Computed values

At the HISS level, Y on Si's site in beta-Si3N4 in P63/m (net spin 2 μB at charge +1 and 1 μB at charge 0) (remark: it has rearranged away from the named sites; such barriers missed their lab check, and real ones can be far lower) shows a hole capture barrier Eb (classical, CCD, initial charge state q = 0) of 0.01 eV and a non-radiative hole-capture barrier by Marcus theory, starting from charge state 0 of 0.02 eV.
At the DFT-HSE06 level, the point defect F_N in gallium nitride (net magnetization 1 μB (q = +1), 0 μB (q = 0)) (remark: one charge is never the lowest (negative U); such barriers missed their lab check, and real ones can be far lower) shows a classical thermal barrier for electron capture from the 1D configuration-coordinate model, starting charge state +1 of 0.02 eV, a non-radiative electron-capture barrier by Marcus theory, starting from charge state +1 of 0.03 eV, a hole capture barrier Eb (classical, CCD, initial charge state q = 0) of 0.45 eV and a non-radiative hole-capture barrier by Marcus theory, starting from charge state 0 of 0.45 eV.
At the DD-r²SCAN level, interstitial W in 4H-SiC in P63mc (net spin 1 μB at charge +1 and 0 μB at charge 0) (remark: such barriers missed their lab check, and real ones can be far lower) shows a classical thermal barrier for electron capture from the 1D configuration-coordinate model, starting charge state +1 of 0.90 eV, a non-radiative electron-capture barrier by Marcus theory, starting from charge state +1 of 0.48 eV and a non-radiative hole-capture barrier by Marcus theory, starting from charge state 0 of 1.66 eV.
At the DD-r²SCAN level, Be on Hf's site in monoclinic HfO2 in P21/c (net spin 0 μB at charge 0 and 1 μB at charge -1, in a metastable form at charge -1) (remark: it has rearranged away from the named sites; the same atoms are lower as another defect; one charge is never the lowest (negative U); the carrier changes its orbital on the way; one vibration describes it poorly; from an extrapolated curve; such barriers missed their lab check, and real ones can be far lower) shows a classical thermal barrier for electron capture from the 1D configuration-coordinate model, starting charge state 0 of 0.00 eV and a non-radiative electron-capture barrier by Marcus theory, starting from charge state 0 of 0.04 eV.
According to DFT-r2SCAN, the point defect Cd_Al in α-alumina in R-3c, rhombohedral (net magnetization 1 μB (q = 0), 0 μB (q = -1)) (remark: from an extrapolated curve; such barriers missed their lab check, and real ones can be far lower) has a hole capture barrier Eb (classical, CCD, initial charge state q = -1) of 0.03 eV.
According to DD-r²SCAN, Ru on Zr's site in monoclinic ZrO2 in P21/c (net spin 1 μB at charge -3 and 0 μB at charge -4, in a metastable form at charge -3) (remark: one charge is never the lowest (negative U); a lower electronic state was found; the carrier changes its orbital on the way; one vibration describes it poorly; such barriers missed their lab check, and real ones can be far lower) has a classical thermal barrier for electron capture from the 1D configuration-coordinate model, starting charge state -3 of 0.24 eV and a non-radiative electron-capture barrier by Marcus theory, starting from charge state -3 of 0.10 eV.
According to DD-r²SCAN, the point defect C_O in α-quartz silica in P3221, trigonal (net magnetization 2 μB (q = 0), 1 μB (q = -1)) (remark: from an extrapolated curve; such barriers missed their lab check, and real ones can be far lower) has a classical thermal barrier for electron capture from the 1D configuration-coordinate model, starting charge state 0 of 0.98 eV.
At the DFT-r2SCAN level, C on Si's site next to Zn on Si's site in diamond cubic Si in Fd-3m (net spin 2 μB at charge 0 and 1 μB at charge -1) (remark: the spin is unsure; depends on the cell's size; from an extrapolated curve; such barriers missed their lab check, and real ones can be far lower) shows a classical thermal barrier for electron capture from the 1D configuration-coordinate model, starting charge state 0 of 1.20 eV, a non-radiative electron-capture barrier by Marcus theory, starting from charge state 0 of 1.05 eV, a hole capture barrier Eb (classical, CCD, initial charge state q = -1) of 0.08 eV and a non-radiative hole-capture barrier by Marcus theory, starting from charge state -1 of 0.04 eV.
At the DFT-HSE06 level, N on O's site next to a vacancy of O in InGaZnO4 in P2/m (with its cations ordered, on the O site with 2 Ga + 2 Zn neighbours at a mean 1.99 Å and the O site with 2 Ga + 2 Zn neighbours at a mean 2.03 Å, net spin 1 μB at charge 0 and 0 μB at charge -1) (remark: one charge is never the lowest (negative U); from an extrapolated curve; such barriers missed their lab check, and real ones can be far lower) shows a hole capture barrier Eb (classical, CCD, initial charge state q = -1) of 0.85 eV.